| Compound | Symmetry | System | Functional | Remark | Result |
|---|---|---|---|---|---|
| LaPSe | P21/m, No. 11 | - | r²SCAN | - | density 5.47 g/cm³; energy above competing phases -35 meV/atom; cohesive energy 5.06 eV/atom |
| Ta2VN3 | P3, No. 143 | - | r²SCAN | - | volume 10.7 Å³/atom |
| ordered Zr0.5Ti0.5Nb3 | R-3m, No. 166 | - | r²SCAN | - | formation energy 0.07 eV/atom |
| Ca2PdC3 | P-3m1, No. 164 | - | r²SCAN | - | highest vibration at Γ, without the longitudinal shift 1453 cm⁻¹; lowest optical vibration 33 cm⁻¹; root-mean-square frequency of the vibrations 699 cm⁻¹ |
| PbBO2F | P21, No. 4 | - | r²SCAN | without LO-TO splitting | highest zone-center phonon frequency 1465 cm-1 |
| Li15Cu8Si6 | P-3 | wavelength: 633, thickness: 10 | r²SCAN, for the best-conducting or the mean polarisation | above a zero of ε1 at 2.75 eV that is too damped to count | energy of the lowest plasmon for the best-conducting or the mean polarisation 13.95 eV |
| Co3RhN | Pm-3m, No. 221 | - | r²SCAN | - | formation energy 0.06 eV/atom |
| Li2Ga | Cmcm, No. 63 | - | r²SCAN | - | net magnetic moment 0.00 μB/atom |
| MgB4O7 | R-3 | - | r²SCAN+rVV10 | - | density 2.77 g/cm³; energy above competing phases 26 meV/atom; cohesive energy 6.61 eV/atom |
| ordered LiBr1.5Cl0.5O2 | P-1, No. 2 | - | HSE06 | - | calculated band gap 3.04 eV |
| α-BaZr(PO4)2 | C2/m, No. 12 | - | DD-r²SCANH with spin-orbit coupling | - | excess of the least direct gap over the band gap by DD-r2SCANH 0.05 eV |
| NaTa(BO3)2 | P-31c, No. 163 | - | HSE06, on the structure from r²SCAN | - | electronic permittivity in HSE06 3.11 |